- Ba2PtGe3 (P6/mmm, No. 191), (20-21) surface plane: r²SCAN work function 3.14 eV